Simulation summary

transition-state theory on r²SCAN+rVV10 (no better than guessing on published processes) gives the initial uptake of bis(cyclopentadienyl)dimethylhafnium after the inhibitor 3-hexyne (100 Pa; a layer with a one-molecule gap in each cell wherever it stays) on clean W(110) vs. amorphous SiO₂ with 4.1 OH/nm² (p_precursor = 10 Pa) (remark: this method missed its lab check on sticking probabilities; first steps on ideal surfaces, not a film's selectivity; one patch of a glass that a learned potential made; the slab has a lower form; this approach missed its lab check on selectivity; uptake on W(110) is rough) a log10(R_W(110)/R_SiO₂) for uptake at 150 °C of -28.2 and a log10(R_W(110)/R_SiO₂) for uptake at 250 °C of -24.3.

r²SCAN+rVV10 gives an unsupported (100) nanosheet of 4 cation layers taken from the Pbcn polymorph of SnO₂ (isostructural with α-PbO₂) (hkl relative to a 4.7 Å × 5.7 Å × 5.2 Å cell, unpassivated) (remark: not checked against measurements) a layer-resolved ECoN averaged over both slab faces, cation layer 1 from the surface of 4.9 and a layer-resolved ECoN averaged over both slab faces, cation layer 2 from the surface of 6.0.